When La6SnBi2Te3 (space group C2/m) is calculated with r2SCAN+rVV10, the 5d orbital population per La atom (occupied states) is 2.0, the 4f orbital population per La atom (occupied states) is 0.2, the centroid of the occupied La 4f PDOS (EF = 0) is -1.88 eV, the 5s orbital population per Sn atom (occupied states) is 1.3, the centroid of the occupied Sn 5s PDOS (EF = 0) is -6.87 eV and the 5p orbital population per Sn atom (occupied states) is 3.0. We ran r²SCAN on FeZn (space group Pmma) and found that its 3d orbital population per Fe atom (occupied states) is 6.9, its centroid of the occupied Fe 3d PDOS (EF = 0) is -2.53 eV, its 3d orbital population per Zn atom (occupied states) is 10 and its centroid of the occupied Zn 3d PDOS (EF = 0) is -7.54 eV. We ran r2SCAN+rVV10 on KPbP (space group P63mc) and found that its 3p orbital population per K atom (occupied states) is 6.0, its occupied K 3p band centre relative to the VBM is -14.68 eV, its 6s orbital population per Pb atom (occupied states) is 1.7, its occupied Pb 6s band centre relative to the VBM is -8.14 eV, its 6p orbital population per Pb atom (occupied states) is 2.3 and its 3p orbital population per P atom (occupied states) is 3.9. We ran r2SCAN+U on Ni3PtO2(BO3)2 (space group C2/m) and found that its 3d orbital population per Ni atom (occupied states) is 8.2, its occupied Ni 3d band centre relative to the VBM is -2.57 eV, its 5d orbital population per Pt atom (occupied states) is 7.7, its occupied Pt 5d band centre relative to the VBM is -3.63 eV, its 2p orbital population per B atom (occupied states) is 1.0 and its occupied B 2p band centre relative to the VBM is -5.07 eV. We ran r²SCAN on Ni2Zn5 (space group P4/mbm) and found that its 3d orbital population per Ni atom (occupied states) is 9.1, its centroid of the occupied Ni 3d PDOS (EF = 0) is -1.91 eV, its 3d orbital population per Zn atom (occupied states) is 10 and its centroid of the occupied Zn 3d PDOS (EF = 0) is -7.67 eV. We ran r2SCAN+rVV10 on Ac2BiN (space group P4/nmm) and found that its 6p orbital population per Bi atom (occupied states) is 3.6, its occupied Bi 6p band centre relative to the VBM is -1.40 eV, its 2p orbital population per N atom (occupied states) is 3.8 and its occupied N 2p band centre relative to the VBM is -2.13 eV. We ran r²SCAN on Ba3Mo2O9 (space group R-3c) and found that its 5p orbital population per Ba atom (occupied states) is 5.9, its occupied Ba 5p band centre relative to the VBM is -10.65 eV, its 4d orbital population per Mo atom (occupied states) is 3.4, its occupied Mo 4d band centre relative to the VBM is -4.15 eV, its 2p orbital population per O atom (occupied states) is 5.0 and its occupied O 2p band centre relative to the VBM is -2.17 eV. When PdGeSb (space group P21/c) is calculated with r²SCAN, the 5s orbital population per Sb atom (occupied states) is 1.7, the centroid of the occupied Sb 5s PDOS (EF = 0) is -9.40 eV, the 5p orbital population per Sb atom (occupied states) is 3.2 and the centroid of the occupied Sb 5p PDOS (EF = 0) is -3.17 eV. When Rb2Cd3ScF12 (space group R-3m) is calculated with r²SCAN, the 2p orbital population per F atom (occupied states) is 5.7 and the centroid of the occupied F 2p PDOS (EF = 0) is -1.74 eV. We ran r2SCAN+U on SrFe2(PO4)2 (space group P21/c) and found that its 3d orbital population per Fe atom (occupied states) is 6.2, its occupied Fe 3d band centre relative to the VBM is -3.31 eV, its 3p orbital population per P atom (occupied states) is 1.0, its occupied P 3p band centre relative to the VBM is -6.47 eV, its 2p orbital population per O atom (occupied states) is 5.1 and its occupied O 2p band centre relative to the VBM is -4.24 eV. We ran r²SCAN on HfNi6Ga6 (space group Immm) and found that its 4p orbital population per Ga atom (occupied states) is 2.3 and its centroid of the occupied Ga 4p PDOS (EF = 0) is -4.10 eV. When MoP2O7 (space group C2) is calculated with r2SCAN+U, the 4d orbital population per Mo atom (occupied states) is 3.7, the occupied Mo 4d band centre relative to the VBM is -3.99 eV, the 3p orbital population per P atom (occupied states) is 1.1, the occupied P 3p band centre relative to the VBM is -6.71 eV, the 2p orbital population per O atom (occupied states) is 5.0 and the occupied O 2p band centre relative to the VBM is -4.29 eV. We ran r²SCAN on La3Co2Sn4 (space group C2/m) and found that its 5d orbital population per La atom (occupied states) is 2.3, its centroid of the occupied La 5d PDOS (EF = 0) is -2.03 eV, its 4f orbital population per La atom (occupied states) is 0.1, its centroid of the occupied La 4f PDOS (EF = 0) is -1.50 eV, its 3d orbital population per Co atom (occupied states) is 7.7 and its centroid of the occupied Co 3d PDOS (EF = 0) is -2.29 eV. We ran r²SCAN on Ba2Mg4Zn3Ga (space group P-4m2) and found that its 4p orbital population per Ga atom (occupied states) is 3.5 and its centroid of the occupied Ga 4p PDOS (EF = 0) is -1.54 eV. When YCrIn5 (space group P4/mmm) is calculated with r²SCAN, the 5p orbital population per In atom (occupied states) is 2.0 and the centroid of the occupied In 5p PDOS (EF = 0) is -3.20 eV. When ordered Mg0.5Zn0.5Pt3 (space group P4/mmm) is calculated with r²SCAN, the 5d orbital population per Pt atom (occupied states) is 9.1, the centroid of the occupied Pt 5d PDOS (EF = 0) is -3.34 eV, the 3d orbital population per Zn atom (occupied states) is 10 and the centroid of the occupied Zn 3d PDOS (EF = 0) is -7.15 eV.